| Formula | Method | Remark | Result |
|---|---|---|---|
| the gas-phase dissociative ionization e⁻ + TiF(NH3) → TiF + NH3⁺ + 2 e⁻ | PBE0-D3(BJ)//ωB97X-D3(BJ) | not checked against measurements; a ground state's spin is unsure | 0 K thermochemical limit for the reaction 10.99 eV |
| single Pd atom on free-standing ML 1T-PtSe₂ with a top-bottom Se vacancy pair at the shortest possible separation | rev-vdW-DF2 on r2SCAN+rVV10 geometries | not checked against measurements; leaving the opening costs more | permeation barrier across the sheet, referenced to the landing site 1.84 eV |